Computed values

formula, symmetry, functional, "ρph(300 K) along the highest-conductivity axis, with SOC [μΩ-cm]", anisotropy of the resistivity tensor (largest/smallest eigenvalue) with spin-orbit effects, "phonon contribution to the resistivity at 77 K (Ziman formula, spin-orbit effects included) [μΩ-cm]", temperature coefficient of the phonon-limited resistivity at 300 K with spin-orbit coupling [% per K], Drude relaxation time at 300 K with spin-orbit coupling [fs], PBEsol plasma energy including spin-orbit coupling [eV]
Pd2AuCd intermetallic, "P4/mmm, No. 123", PBEsol, 2.42, 1.54, 0.60, 0.349, 43.5, 5.97
Pt4Zn3Ga intermetallic, "Pmmm, No. 47", PBEsol, 4.15, 1.88, 1.18, 0.346, 19.5, 6.62